Simulation summary

r2SCAN meta-GGA predicts that the (111) surface of Ti2Cu2GeSi (P4/nmm) has a surface energy per unit area of 1.7 J/m².
r2SCAN meta-GGA gives Pd2Cd5 (Ibam) a calculated band gap of 0.0 eV.
r2SCAN meta-GGA gives Sr6NbO8 (Fm-3m) a net magnetic moment μ of 0.0 Bohr magnetons per atom.
r2SCAN meta-GGA gives RhPdCu2ZnAl3 (R3m) a K0 of 159 GPa.
HSE06+D3 predicts that W4(N2H)(N3)23 (P1) has a crystal density of 2.51 g/cm^3.
r2SCAN meta-GGA gives the (001) facet of Pt6Al3Ge2Si (P21) a surface energy per unit area of 0.8 J/m².
r2SCAN meta-GGA predicts that the (011) facet of Ag8PbMg16CdGa6S32 (P1) (remark: perhaps lowered by a distortion) has a surface energy per unit area of 0.5 J/m².
r2SCAN+rVV10 gives AgGaP2S6 (P-31c) a heat of formation of -0.4 eV/atom.
r2SCAN+U gives the (10-1) surface of GeMoO4 (P2/c) a surface energy per unit area of 1.4 J/m².
r2SCAN meta-GGA predicts that Gd2BeSiO6 (R-3) has an atomic volume of 9 Å³ per atom.
the study of adsorption in HSE06+D4 (starting from r2SCAN's structures) predicts that the (100) facet of beta-CuGaO2 (slab: large) has a CO adsorption energy (HSE06+D4) of -1.10 eV.
r2SCAN meta-GGA predicts that Li2LaSiN3 (C2/m) has a heat of formation of -1.1 eV/atom.